Q: What does DFT (PBEsol) give for Lu$_{2}$Ni$_{12}$P$_{7}$ [P$\bar{6}$] ((0001) biaxial strain, ε = +1.5%)?
A: The density of states within about 0.4 eV of the Fermi level is 0.530 states/eV per atom, the energy relative to the unstrained cell is 5.343 meV/atom and the mean in-plane stress, positive in tension is 4.389 GPa.